Crystal & Space group & Theory & Remark & Bulk modulus B [GPa] \\
\hline
Hf$_3$CN$_2$ & #71 & PET-OMAD-S (machine-learned potential) & - & 252 \\
K$_3$Tl$_2$InO$_6$ & #12 & PBEsol & - & 86 \\
RaMgAsH & #156 & PET-MAD-S 1.6 (machine-learned potential) & - & 40 \\
Al$_2$PAsO$_8$ & #65 & PBEsol & - & 235 \\
La2NiPtSi2 & Pc & PBEsol & - & 109 \\
Ti4GaGe & P-6m2 & PET-MAD-S 1.6 (machine-learned potential) & - & 126 \\
ordered Hf$_{0.5}$Ti$_{0.5}$Au & #99 & PBEsol & - & 159 \\
MnReIr10 & C2/m & MACE-MPA-0 (machine-learned potential) & - & 362 \\
ordered Co$_2$NiAl$_{1.5}$In$_{1.5}$ & #139 & PET-OMat-S (machine-learned potential) & - & 141 \\
WNi$_2$ & #191 & MACE-MPA-0 (machine-learned potential) & - & 268 \\
Y$_3$SbTe$_2$ & #71 & MACE-MPA-0 (machine-learned potential) & - & 57 \\
MgCu$_2$Al$_3$ & #123 & MACE-MPA-0 (machine-learned potential) & doubtful: it relaxed to a cell whose proportions differ from the given one's by over 8% & 81 \\